Crystal & Symmetry & System & Method & Remark & Formation energy (charge +4, Fermi level at VBM) [eV] & Formation energy (charge +3, Fermi level at VBM) [eV] & Formation energy (charge +2, Fermi level at VBM) [eV] & Formation energy for E$_{F}$ in the middle of the band gap [eV] \\
\hline
anatase TiO$_{2}$ & I4$_{1}$/amd & Cr interstitial, growth conditions chosen to minimise the dopant's formation energy, Cr chemical potential -0.15 eV referenced to the element & r2SCAN with HSE06 band edges & a lower state may be missing; not checked against measurements & -11.98 & -9.49 & -6.27 & -4.71 \\